Simulation summary

* FeB-type manganese monoboride, +4.5% biaxial strain in the (001) plane: LDA (VWN) net moment 0.88 μB/atom; vs experiment: unstrained MnB (Pnma): saturation moment per atom = 0.96 μB
* Na2LaNdO4 (space group I-4m2): r²SCAN+D4 (remark: doubtful: it includes the strain energy of another functional's geometry) energy of formation -3.00 eV/atom